{"compound": "4H-SiC", "space_group": "#186", "system": "defect pair of nitrogen incorporated on the carbon sublattice and a carbon vacancy, one C(h) and one C(k) site, total magnetic moment 0 μB in charge state +1 and 1 μB in charge state 0, metastable configuration for charge +1", "method": "hybrid DFT (HSE06)", "remark": "from an extrapolated curve; such barriers missed their lab check, and real ones can be far lower", "classical thermal barrier for electron capture from the 1D configuration-coordinate model, starting charge state +1 [eV]": 0.39}
{"compound": "wurtzite ZnO", "system": "gold incorporated on the zinc sublattice, total magnetization (μB): 0 for q = +1, 1 for q = 0", "method": "DFT (r2SCAN)", "remark": "one vibration describes it poorly; such barriers missed their lab check, and real ones can be far lower", "classical thermal barrier for electron capture from the 1D configuration-coordinate model, starting charge state +1 [eV]": 0.11}
{"compound": "A-La2O3", "system": "carbon incorporated on the lanthanum sublattice, total magnetization (μB): 1 for q = +2, 0 for q = +1", "method": "HISS", "remark": "the same atoms are lower as another defect; the host also self-traps holes; such barriers missed their lab check, and real ones can be far lower", "hole capture barrier E_b (classical, CCD, initial charge state q = +1) [eV]": 0.01, "Marcus barrier for hole capture in charge state +1 [eV]": 0.01}
{"compound": "α-quartz SiO2", "system": "fluorine at an interstitial site, total magnetization (μB): 1 for q = 0, 0 for q = -1", "method": "DFT (r2SCAN)", "remark": "such barriers missed their lab check, and real ones can be far lower", "classical thermal barrier for electron capture from the 1D configuration-coordinate model, starting charge state 0 [eV]": 2.07}
{"compound": "w-AlN", "system": "defect pair of gallium incorporated on the aluminum sublattice and a nitrogen vacancy, total magnetization (μB): 0 for q = +3, 1 for q = +2", "method": "DD-r2SCAN", "remark": "such barriers missed their lab check, and real ones can be far lower", "hole capture barrier E_b (classical, CCD, initial charge state q = +2) [eV]": 0.01, "Marcus barrier for hole capture in charge state +2 [eV]": 0.00}
{"compound": "monoclinic Ga2O3", "system": "defect pair of nitrogen incorporated on the oxygen sublattice and a gallium vacancy, CN(Ga site) = 4 O at 1.84 Å on average, CN(O site) = 3 Ga at 1.87 Å on average, total moment 2 μ_B in the 0 charge state and 1 μ_B in the -1 charge state", "method": "hybrid DFT (HSE06)", "remark": "one charge is never the lowest (negative U); such barriers missed their lab check, and real ones can be far lower", "classical thermal barrier for electron capture from the 1D configuration-coordinate model, starting charge state 0 [eV]": 0.02, "nonradiative electron capture barrier in the Marcus approximation, charge state 0 before capture [eV]": 0.01}
{"compound": "wurtzite GaN", "space_group": "P63mc", "system": "Mn on Ga's site next to Sn on Ga's site, net spin 4 μB at charge +1 and 5 μB at charge 0", "method": "hybrid DFT (HSE06)", "remark": "such barriers missed their lab check, and real ones can be far lower", "classical thermal barrier for electron capture from the 1D configuration-coordinate model, starting charge state +1 [eV]": 0.53, "nonradiative electron capture barrier in the Marcus approximation, charge state +1 before capture [eV]": 0.61, "Marcus barrier for hole capture in charge state 0 [eV]": 0.10}
{"compound": "monoclinic ZrO2", "system": "strontium incorporated on the zirconium sublattice, spin magnetic moments of 0 and 1 μB in charge states 0 and -1, respectively, metastable in charge state -1", "method": "hybrid DFT (HSE06)", "remark": "one charge is never the lowest (negative U); the carrier changes its orbital on the way; one vibration describes it poorly; from an extrapolated curve; such barriers missed their lab check, and real ones can be far lower", "classical thermal barrier for electron capture from the 1D configuration-coordinate model, starting charge state 0 [eV]": 0.06, "nonradiative electron capture barrier in the Marcus approximation, charge state 0 before capture [eV]": 0.00}
{"compound": "diamond cubic Si", "system": "defect pair of a selenium substitutional and chlorine at an interstitial site, total magnetization (μB): 0 for q = +1, 1 for q = 0", "method": "DFT (r2SCAN)", "remark": "it has rearranged away from the named sites; depends on the cell's size; such barriers missed their lab check, and real ones can be far lower", "classical thermal barrier for electron capture from the 1D configuration-coordinate model, starting charge state +1 [eV]": 0.03, "nonradiative electron capture barrier in the Marcus approximation, charge state +1 before capture [eV]": 0.02}
{"compound": "HfZrO4", "space_group": "#7", "system": "oxygen self-interstitial, spin magnetic moments of 0 and 1 μB in charge states +2 and +1, respectively, metastable in charge state +2", "method": "HISS", "remark": "a lower electronic state was found; one charge is never the lowest (negative U); one vibration describes it poorly; the host also self-traps holes; such barriers missed their lab check, and real ones can be far lower", "hole capture barrier E_b (classical, CCD, initial charge state q = +1) [eV]": 0.58}
{"compound": "cubic Y2O3", "space_group": "Ia-3", "system": "interstitial H, net spin 1 μB at charge 0 and 0 μB at charge -1, in a metastable form at charge 0", "method": "HISS", "remark": "one charge is never the lowest (negative U); such barriers missed their lab check, and real ones can be far lower", "classical thermal barrier for electron capture from the 1D configuration-coordinate model, starting charge state 0 [eV]": 0.86, "nonradiative electron capture barrier in the Marcus approximation, charge state 0 before capture [eV]": 1.01}
{"compound": "cubic In2O3", "system": "defect pair of nitrogen incorporated on the oxygen sublattice and an oxygen vacancy, spin magnetic moments of 1 and 0 μB in charge states +2 and +1, respectively, metastable in charge state +1", "method": "HISS", "remark": "one charge is never the lowest (negative U); the host also self-traps holes; such barriers missed their lab check, and real ones can be far lower", "hole capture barrier E_b (classical, CCD, initial charge state q = +1) [eV]": 0.16, "Marcus barrier for hole capture in charge state +1 [eV]": 0.10}
{"compound": "monoclinic HfO2", "space_group": "P21/c", "system": "Sn on Hf's site next to Ta on Hf's site, net spin 0 μB at charge +1 and 1 μB at charge 0, in a metastable form at charge 0", "method": "DD-r2SCAN", "remark": "one charge is never the lowest (negative U); from an extrapolated curve; such barriers missed their lab check, and real ones can be far lower", "classical thermal barrier for electron capture from the 1D configuration-coordinate model, starting charge state +1 [eV]": 0.13}
{"compound": "rock-salt MgO", "system": "technetium incorporated on the magnesium sublattice, total magnetization (μB): 3 for q = +2, 2 for q = +1", "method": "DD-r2SCAN", "remark": "the carrier changes its orbital on the way; from an extrapolated curve; such barriers missed their lab check, and real ones can be far lower", "classical thermal barrier for electron capture from the 1D configuration-coordinate model, starting charge state +2 [eV]": 2.35}
{"compound": "InGaZnO4", "space_group": "#10", "system": "defect pair of tungsten incorporated on the indium sublattice and a gallium vacancy, ordered cation arrangement, at the In site with 6 O nearest neighbours, mean distance 2.19 Å, net magnetization 1 μB in charge state +1 and 0 μB in charge state 0, metastable structure in charge state +1", "method": "HISS", "remark": "the same atoms are lower as another defect; from an extrapolated curve; such barriers missed their lab check, and real ones can be far lower", "hole capture barrier E_b (classical, CCD, initial charge state q = 0) [eV]": 0.03}
{"compound": "rutile SnO2", "space_group": "#136", "system": "zinc incorporated on the tin sublattice, total magnetization (μB): 2 for q = 0, 1 for q = -1", "method": "hybrid DFT (HSE06)", "remark": "the same atoms are lower as another defect; the carrier changes its orbital on the way; from an extrapolated curve; such barriers missed their lab check, and real ones can be far lower", "classical thermal barrier for electron capture from the 1D configuration-coordinate model, starting charge state 0 [eV]": 0.06, "hole capture barrier E_b (classical, CCD, initial charge state q = -1) [eV]": 0.00}